Q: What does r2SCAN give for an interstitial titanium atom (Ti_i) in HfZrO4 (P-1) (an ordered alloy)?
A: The Bader charge of the Ti atom in charge state -1 is 1.17 e and the Bader charge of the Ti atom in charge state -2 is 1.12 e.

Q: What does r2SCAN+rVV10 give for Ti on Ga's site in GaAlSb2 (P-4m2) (an ordered alloy)?
A: The Bader charge of the Ti atom in charge state +1 is 1.37 e, the Bader charge of the Ti atom in charge state 0 is 1.31 e and the Bader charge of the Ti atom in charge state -1 is 1.16 e.